Calculations on a Zn atom (neighbours O at 1.92, 1.92, 2.09 and 2.32 Å; nearest metal Zn at 2.83 Å; 2.21 Å from the defect) at an O vacancy (charge +1; the missing O was bonded to 1 In, 1 Ga and 2 Zn; nearest metals Ga at 1.9 Å, Zn at 2.2 Å, Zn at 2.3 Å, In at 2.4 Å and Zn at 3.3 Å) in InGaZnO4 with an amorphous structure with DFT (r2SCAN) (remark: not checked against measurements; a learned potential made the glass; it may ionize in a larger cell; the isotropic part lacks core polarization; this form is never the stable one in HSE06) yield an isotropic ⁶⁷Zn hyperfine coupling of 29.3 MHz, a principal ⁶⁷Zn hyperfine value (smallest in size) of 23.8 MHz, a principal ⁶⁷Zn hyperfine value (middle in size) of 27.8 MHz and a principal ⁶⁷Zn hyperfine value (largest in size) of 36.1 MHz.